Q: What does hybrid DFT (HSE06) give for the O vacancy in alpha-pentalithium aluminate (8c site (0.23, 0.24, 0.75)) (remark: further charges may be stable)?
A: The charge-state transition level (2+/+) referenced to the VBM is 2.61 eV, the charge-state transition level (2+/+) under the CBM is 4.01 eV, the charge-state transition level (+/0) referenced to the VBM is 3.61 eV and the charge-state transition level (+/0) under the CBM is 3.02 eV.

Task: estimate the DD-RSH-CAM result for Mg at the Y position in Y4Hf3O12 in No. 2 (Wyckoff position 2i (0.11, 0.13, 0.4)).
Answer: charge-state transition level (+/0) referenced to the VBM 1.95 eV, charge-state transition level (+/0) under the CBM 5.42 eV, charge-state transition level (0/-) referenced to the VBM 2.21 eV and charge-state transition level (0/-) under the CBM 5.16 eV

Task: estimate the DFT (r2SCAN) result for the (0001) surface of Zr2NiP2 in P63/mmc (ending in NiP over Zr and, on the other side, ending in Zr over P).
Answer: average surface formation energy 2.41 J m⁻² and average tensile surface stress (τ_11 + τ_22)/2 1.0 N/m

Task: estimate the r2SCAN+rVV10 result for LuScS2Cl2 in No. 25.
Answer: d_NN(Sc–Cl) 2.51 Å, d_NN(Lu–Cl) 2.58 Å and d_NN(Sc–S) 2.59 Å

Task: estimate the hybrid DFT (HSE06) result for interstitial Cr in 4H-carborundum in No. 186.
Answer: charge-state transition level (3+/2+) referenced to the VBM 0.47 eV, charge-state transition level (3+/2+) under the CBM 2.67 eV, charge-state transition level (2+/+) referenced to the VBM 1.15 eV, charge-state transition level (2+/+) under the CBM 1.99 eV, charge-state transition level (+/0) referenced to the VBM 2.44 eV and charge-state transition level (+/0) under the CBM 0.70 eV

Q: What does DFT (r2SCAN) give for the (100) face of ordered GeSe0.75S0.25 in No. 31 (top layer Ge2Se2, then Ge2SeS, from the bulk band edges)?
A: The ionisation energy is 4.64 eV.

Q: What does DFT (r2SCAN) give for the (001) face of ScNiGa2 in No. 63 (top layer Ga, then ScNi)?
A: The surface energy γ is 1.85 J m⁻².

Q: What does DFT (r2SCAN) give for the (110) surface of Hf3InB in Pm-3m (ending in 2 Hf over HfInB)?
A: The work function φ is 3.36 eV.

Q: What does r2SCAN with HSE06 band edges give for F on Se's site in Zn4SeS3 in R3m (in the growth that favours it most) (remark: further charges may be stable)?
A: The formation energy with the Fermi level at midgap is 0.82 eV.

Q: What does hybrid DFT (HSE06) give for the (100) face of GaCrTeO6 in No. 102 (top layer 3 O, then GaCrTe, from the bulk band edges)?
A: The electron affinity (EA) is 5.45 eV.

Task: estimate the r2SCAN with HSE06 band edges result for the Li vacancy in LiSeF5 in No. 9 (remark: further charges may be stable).
Answer: charge-state transition level (0/-) referenced to the VBM 2.66 eV and charge-state transition level (0/-) under the CBM 4.50 eV

Task: estimate the DFT (r2SCAN) result for the (111) surface of Zn2SnO4 in Cmmm (ending in 2 O over Zn).
Answer: isotropic surface stress f (tensile positive) 2.9 N/m

Task: estimate the r2SCAN with HSE06 band edges result for Dy on Ag's site in AgSnO(AsO4) in C2/c (in equilibrium with the phases into which the crystal would decompose) (remark: further charges may be stable).
Answer: formation energy with the Fermi level at midgap 1.26 eV

Q: What does r2SCAN with HSE06 band edges give for interstitial Mg in SrMg2N2 in P-3m1 (remark: further charges may be stable)?
A: The charge-state transition level (2+/+) referenced to the VBM is 2.86 eV, the charge-state transition level (2+/+) under the CBM is 0.05 eV, the charge-state transition level (+/0) referenced to the VBM is 2.90 eV and the charge-state transition level (+/0) under the CBM is 0.01 eV.

Task: estimate the hybrid DFT (HSE06) result for the H–Sn complex (H_i–Sn_Ga) in indium gallium zinc oxide in No. 10 (ordered arrangement of the alloy atoms).
Answer: metastable charge-state transition level (+/0) referenced to the VBM 2.22 eV and metastable charge-state transition level (+/0) under the CBM 0.76 eV

Task: estimate the r2SCAN+rVV10 result for a self-trapped electron in alpha-V2O5 in Pmmn.
Answer: stabilisation energy of the self-trapped state 0.14 eV, level position below the CBM 0.48 eV and distortion energy E_dist 0.34 eV

Task: estimate the r2SCAN with HSE06 band edges result for an O self-interstitial in Sr2Al2O5 in No. 46 (remark: further charges may be stable).
Answer: ZPL energy for electron capture by the -1 charge state 2.99 eV, Franck-Condon shift d_FC for capture of an electron by a center of charge -1 1.35 eV, mean energy of the phonons coupled to electron capture by a center of charge -1 63 meV, lower bound on the HR factor for electron capture at charge -1 21.5, classical electron capture barrier for charge state -1 0.50 eV and peak photon energy emitted if electron capture by the -1 charge state is radiative 1.64 eV

Task: estimate the r2SCAN with HSE06 band edges result for Li at the Zn position in Zn2VN3 in No. 36 (host decomposition products as atomic reservoirs).
Answer: formation energy with the Fermi level at midgap 1.09 eV

Task: estimate the hybrid DFT (HSE06) result for the H–P complex (H_i–P_C) in cubic diamond (carbon) (remark: P_C–H_i(+2) is lower with its parts further apart; shallow levels aren't counted).
Answer: highest stable charge state 2 e

Task: estimate the DD-RSH-CAM result for the F vacancy in potassium lithium yttrium fluoride in No. 14 (4e (0.04, 0.51, 0.82)).
Answer: charge-state transition level (+/0) referenced to the VBM 10.63 eV, charge-state transition level (+/0) under the CBM 3.06 eV, charge-state transition level (0/-) referenced to the VBM 11.88 eV and charge-state transition level (0/-) under the CBM 1.81 eV

Task: estimate the r2SCAN+rVV10 with HSE06 band edges result for Eu on Ag's site in Ag2MgSiTe4 in I-42m (in the growth that favours it most) (remark: further charges may be stable).
Answer: defect formation energy at the valence band maximum (q = +2) 1.49 eV, defect formation energy at the valence band maximum (q = +1) 1.16 eV and defect formation energy at the valence band maximum (q = 0) 2.44 eV

Q: What does hybrid DFT (HSE06) give for Cl at the S position in gallium monosulfide in No. 187 (on the 2i site with fractional coordinates 2/3, 1/3, 0.15)?
A: The charge-state transition level (+/0) referenced to the VBM is 1.70 eV, the charge-state transition level (+/0) under the CBM is 0.70 eV, the charge-state transition level (0/-) referenced to the VBM is 1.80 eV and the charge-state transition level (0/-) under the CBM is 0.60 eV.

Q: What does hybrid DFT (HSE06) give for a substitutionally disordered alloy of MgTe0.25Se0.75 in No. 186?
A: The theoretical band gap E_g is 3.17 eV.

Q: What does hybrid DFT (HSE06) give for Be on Ga's site next to Li on Ga's site in beta-Ga2O3 in C2/m (remark: the host may rearrange around Be_Ga–Li_Ga(+2))?
A: The pairing energy (isolated defects minus complex) for Fermi level at the host's own trapped hole's level is 0.58 eV.

Task: estimate the hybrid DFT (HSE06) result for the (010) surface of Na2Ni(SO4)2·4H2O in P21/c (ending in O over O, S (out of SO), OH, O (out of SO), H, OH and Na, from the bulk band edges).
Answer: ionisation energy 10.06 eV

Task: estimate the r2SCAN+rVV10 with HSE06 band edges result for F on Te's site in Cu2Al2Te3Se in C2 (site 2a at 0 0.74 0).
Answer: charge-state transition level (+/-) referenced to the VBM 1.16 eV and charge-state transition level (+/-) under the CBM 0.89 eV

Q: What does r2SCAN with HSE06 band edges give for Sn at the Sb position in SrCuSbOSe2 in No. 11 (growth conditions most conducive to defect formation)?
A: The defect formation energy at the valence band maximum (q = 0) is 1.20 eV and the defect formation energy at the valence band maximum (q = -1) is 1.25 eV.

Task: estimate the DFT (r2SCAN) result for the (100) face of B2 MgAg in No. 221 (top layer half a layer of Ag, then Mg).
Answer: work function φ 4.03 eV

Q: What does r2SCAN+rVV10 give for InVTe2O8 in No. 14?
A: The E above hull is 0.0 meV/atom, the E_coh is 4.68 eV atom⁻¹, the theoretical density is 5.48 g cm⁻³ and the formation energy per atom including spin-orbit coupling is -1.726 eV atom⁻¹.
Experiment gives InVTe2O8 (P21/c) a density of 5.391 g/cm³ (X-ray density).

Task: estimate the r2SCAN with HSE06 band edges result for the Pt vacancy in DyPtSb in No. 216 (growth conditions most conducive to defect formation).
Answer: formation energy with the Fermi level at midgap 0.48 eV

Task: estimate the r2SCAN+rVV10 result for a small electron polaron in gamma-gallium monoselenide in No. 160 (remark: no self-trapped carrier was found).
Answer: stabilisation energy of the self-trapped state 0.00 eV

Q: What does DFT (r2SCAN) give for the (112) surface of Sr2ZnMoO6 in I4/m (ending in 2 O over O, from the bulk band edges)?
A: The ionisation energy is 6.46 eV.